DFT results

* Mg14CdZnO16 [P4/mmm, no. 123]: r²SCAN enthalpy of formation -2.75 eV per atom
* Li5Cu2Fe5O12 [C2, no. 5]: r²SCAN+U total magnetic moment per atom 0.00 μB per atom